DFT results

hybrid DFT (HSE06) gives Al6 As3 Ga1 P4 (space group R3m, no. 160) ((0001) biaxial strain, ε = +0.8%) an atomic volume of 22 Å3/atom. MS0 predicts that UPtGa5 (space group P4/mmm) has an enthalpy of formation of -0.5 eV/atom. hybrid DFT (HSE06) predicts that Bi4 Se7 Si1 (space group P-3m1, no. 164) has a calculated E_gap of 0.8 eV. DFT-PBEsol predicts that Au1 Mg1 Sb1 (space group F-43m, no. 216) has an atomic volume of 22 Å3/atom. SevenNet-0 (machine-learned potential) predicts that Li3PO4 (lithium phosphate) (space group I-42m, no. 121) has a lowest ω_opt(Γ) (< 0 if imaginary) of 222.1 cm⁻¹. r2SCAN+D3(BJ)-ATM gives C8H14O6Te2 (space group P-1, no. 2) an atomic volume of 9 Å3/atom. HSE03 gives Au2 Fe1 In1 (space group Pmmm, no. 47) (ε_[100] = -1.5%, uniaxial) (remark: doubtful) an atomic volume of 18 Å3/atom. rVV10 predicts that C2 N2 O6 S2 (space group C2/c, no. 15) has an enthalpy of formation of -0.6 eV/atom. rVV10 predicts that β-acetonitrile (C2H3N) (space group Cmc21) (at 2 GPa) has an electron band mass of 1.04 m0. DFT (r2SCAN) predicts that Mo1 O6 V2 (space group P-31m, no. 162) ((0001) biaxial strain, ε = +2.4%) has a lattice strain perpendicular to the (0001) planes of -2.624 %. DFT (r2SCAN) gives Cs2CrBr6 (space group Fm-3m) (+1% uniaxial strain along [110]) a total magnetic moment per atom of 0.3 Bohr magnetons per atom. DFT-PBEsol gives rutile nickel fluoride (space group P42/mnm, no. 136) (remark: without LO-TO splitting) a highest Γ-point phonon frequency of 495 cm⁻¹. DFT-PBEsol gives Co7 Zr1 (space group P-6m2, no. 187) a lowest ω_opt(Γ) (< 0 if imaginary) of 99.57 cm⁻¹. HSE06+BSE predicts that ordered YGa2Sc0.5Al0.5N4 (space group Amm2, no. 38) has a reflectance at 589 nm of 19.59 % and a n at 589 nm of 2.588. r2SCAN+D3(BJ) gives C10H18Br2N4Te2Sn (space group P-1, no. 2) (remark: doubtful) a direction-averaged hole mass m_h (harmonic mean) of 2.433 m0. hybrid DFT (HSE06) gives NaAlW2O8 (sodium aluminum tungstate) (space group P-3m1, no. 164) a crystallographic density D_x of 5.286 g/cm^3, an average nearest-neighbour interatomic distance of 1.843 angstrom, a cell parameter a of 5.571 angstrom, a unit cell dimension c of 6.378 angstrom and an average distance from the Na site to its 20 nearest neighbors of 3.121 angstrom. DFT (r2SCAN) predicts that BaSrGa6AlIn (space group Imm2) (+2% biaxial strain in the (010) plane, other dimensions held) has an average nearest-neighbour interatomic distance of 2.839 angstrom, a shortest center-to-vertex distance in the In coordination polyhedron of 2.726 angstrom and a first-shell In bond distance (max.) of 2.827 angstrom. hybrid DFT (HSE06) gives Co1 Ge1 Mn1 (space group P63/mmc, no. 194) (ε_[11-20] = -1.5%, uniaxial) a total magnetic moment per atom of 1.6 Bohr magnetons per atom. Measurements on unstrained Co1 Ge1 Mn1 (Ni2In type, P63/mmc) find a saturation moment per atom of 0.92 μB (approximate). r2SCAN+rVV10 predicts that Os1 Pd4 Sc5 (space group P4/mmm, no. 123) has an electronic DOS in a window of about ±0.2 eV centered on the Fermi energy of 0.479 states/eV per atom. HSE06+D3 gives C5H5Cl3Ti (space group P21/m) (at 1.5 GPa) a calculated E_gap of 3.8 eV. DFT (LDA) gives Cu1 In2 Ni2 (space group P3m1, no. 156) an electronic DOS in a window of about ±0.2 eV centered on the Fermi energy of 0.564 states/eV per atom. DFT (r2SCAN) gives Ag2ZnSnS4 (space group P-42m) (P-42m order with 33% unlike pairs) an atomic volume of 24 Å3/atom. PET-OMat-S+D3(BJ) (machine-learned potential) gives As2 Ba3 P1 (space group P-62m, no. 189) an atomic volume of 34 Å3/atom. PBEsol+U+SOC gives As1 Pt1 Tb1 (space group F-43m, no. 216) a total magnetic moment per atom of 2.0 Bohr magnetons per atom. PET-OMat-S (machine-learned potential) gives Al4 Ru5 W1 (space group P4/mmm, no. 123) a lowest ω_opt(Γ) (< 0 if imaginary) of 69.26 cm⁻¹. DFT (r2SCAN) gives Zr3CuP (space group Cmcm) an enthalpy of formation of -0.7 eV/atom. DFT-PBEsol predicts that B2 Ca1 Fe2 (space group I4/mmm, no. 139) (under an applied pressure of 2 GPa) has an electronic DOS in a window of about ±0.2 eV centered on the Fermi energy of 0.639 states/eV per atom, a spin polarization near the Fermi level of -40.97 % and a highest spin moment of any atom of 0.866 Bohr magnetons. PET-MAD-S 1.6 (machine-learned potential) gives Ag1 In2 Pt3 (space group P4/mmm, no. 123) an elastic modulus C44 of 53.85 GPa, a Poisson's ratio (Hill) of 0.367, an aggregate compressional wave velocity V_P of 3.622 km/s, an aggregate shear-wave velocity V_S of 1.660 km/s and a Debye temperature from elastic wave velocities of 216.0 K. DFT (r2SCAN) gives ordered Hf1.5Zr0.5As2O (space group Amm2, no. 38) an enthalpy of formation of -1.6 eV/atom. hybrid DFT (HSE06) predicts that Ba1 La5 Te8 (space group I-4, no. 82) has an enthalpy of formation of -1.9 eV/atom. hybrid DFT (HSE06) predicts that TaSi2 (tantalum disilicide) (space group Cmcm, no. 63) has a calculated E_gap of 0.0 eV. In the lab, TaSi2 (P6222) shows a band gap of 0 eV (a metal, no gap). hybrid DFT (HSE06) gives Li2Ba2PBi (space group P-6m2) an enthalpy of formation of -1.0 eV/atom.